First-principles data

crystal & space group & functional & result \\
\hline
Ca5Ag2Zn & I4/mcm, #140 & r2SCAN meta-GGA & density of states at the Fermi level 0.67 per eV per atom \\
La5AgAl2 & I4/mcm, #140 & r2SCAN meta-GGA & closest Al–Al contact distance 2.60 angstrom; minimum La–Al interatomic distance 3.22 angstrom; minimum La–Ag interatomic distance 3.35 angstrom \\